At the HSE06+BSE level, B2NP (I-42d) (-3.6% (001) biaxial strain) shows a refractive index at 589 nm with excitons of 2.759. At the HSE06+BSE level, LiLaOS (P4/nmm) shows a refractive index at 589 nm with excitons of 2.394. At the G0W0+BSE level, Sr2HfO4 (Pbam) shows a refractive index at 589 nm with excitons of 2.054. As measured, Ga2O3 (C2/m) has a refractive index of 1.93. At the HSE06+BSE level, δ-Ga2O3 shows a refractive index at 589 nm with excitons of 1.953. According to HSE06+BSE, NaLiSrBr4 (Cm) (at 2 GPa) has a refractive index at 589 nm with excitons of 1.933. According to HSE06+BSE, KNa3Te2 (P-4m2) (using the KNa3Se2 cell parameters) has a refractive index at 589 nm with excitons of 2.460. At the G0W0+BSE level, Ba2CdB2O6 (C2/m) (+3% [010] uniaxial strain) shows a refractive index at 589 nm with excitons of 1.876. At the HSE06+BSE level, AlInO2 (I4mm) (+2% [110] uniaxial strain) shows a refractive index at 589 nm with excitons of 2.486. At the HSE06+BSE level, BaAl2S4 (I422) shows a refractive index at 589 nm with excitons of 2.304. In experiments on unstrained Zn2SiO4 (willemite, R-3), the refractive index is 1.691 (at 589 nm). At the HSE06+BSE level, Zn2SiO4 (I-42m) (+1% [001] uniaxial strain) shows a refractive index at 589 nm with excitons of 1.822. When MgS (Fm-3m) is measured, the refractive index is 2.268 (at 589 nm, 298 K). According to HSE06+BSE, zinc-blende MgS has a refractive index at 589 nm with excitons of 2.251. According to HSE06+BSE, cubic Lu2Ge2O7 has a refractive index at 589 nm with excitons of 2.066. At the HSE06+BSE level, InAl2N3 (P-3m1) shows a refractive index at 589 nm with excitons of 2.502. At the G0W0+BSE level, Ba2InO3Br (P4/nmm) shows a refractive index at 589 nm with excitons of 2.066. At the HSE06+BSE level, MgZn2O3 (I-4m2) (+1% biaxial strain in the (001) plane) shows a refractive index at 589 nm with excitons of 2.076. At the HSE06+BSE level, MgLu2SiO6 (R-3) shows a refractive index at 589 nm with excitons of 2.058.